Simulation summary

compound; symmetry; case; theory; result; measured
Al2 O7 Si2; P21/c; -; DFT (r2SCAN); "calculated density 3.58 g/cm³; formation energy with respect to competing phases 52 meV per atom; cohesive energy 6.41 eV/atom"; Al2 O7 Si2 (metakaolinite): density 2.6 g/cm³ (298 K)
Ca1 O4 Y2; Fd-3m; (1 1 1) surface plane; DFT (r2SCAN); surface energy per unit area 1.55 J/m^2; -
C2 Eu1 N2 Zr3; R-3m; -; DFT (r2SCAN); "calculated density 7.36 g/cm³; formation energy with respect to competing phases 11 meV per atom; cohesive energy 6.87 eV/atom; total density of states (TDOS) at EF 0.36 per eV per atom"; -
La2 O4 Sr1; Pnma; -; DFT (r2SCAN); cell volume per atom 16.6 Å³ per atom; -
C13 O4 Si15; I-4m2; -; hybrid DFT (HSE06); theoretical electronic band gap 2.56 eV; -
YRh2; Fd-3m; (100) surface; DFT (r2SCAN); workfunction 3.61 eV; -
cadmium orthotellurate; R-3; neutral oxygen vacancy (V_O); DFT (r2SCAN); change in net magnetic moment per vacancy 0.00 μB; -
C2 Hf1 Ta1; Fd-3m; -; DFT (r2SCAN); theoretical electronic band gap 0.00 eV; -
Al1 Co28; I-43m; -; DFT (r2SCAN); "max. atomic moment 1.97 μB; Js 1.84 T; magnitude of the spin polarization at the Fermi level 56 %; magnetic energy difference ΔE = E_other − EFM (lowest-energy other order) 127 meV per magnetic atom"; -
Ga4 Ta1 Zr1; C2/m; -; DFT (r2SCAN); net spin moment 0.00 μ_B/atom; -
As1 Na1 Sr1; P-62m; -; DFT (r2SCAN); formation energy -1.07 eV/atom; -
Y2Ni2O7; Fd-3m; -; r2SCAN+U; "calculated density 5.73 g/cm³; formation energy with respect to competing phases 66 meV per atom"; -
MgInF5; P-1; -; DFT (r2SCAN); net spin moment 0.00 μ_B/atom; -
LuO(OH); Pmn21; -; DFT (r2SCAN); bulk modulus B 118 GPa; -
Ca3 Ge1 I2; C2/m; (1 0 -1) surface plane, slab: large; the study of adsorption in HSE06 (starting from r2SCAN+rVV10's structures); CO adsorption energy (HSE06) -0.59 eV; -
Co1 Ni1 Si4; R-3m; -; DFT (r2SCAN); theoretical electronic band gap 0.00 eV; -